Simulation summary

Formula	Symmetry	Functional	Remark	Highest zone-center phonon frequency [cm-1]
PtClBr3	Cc	rVV10	without LO-TO splitting	310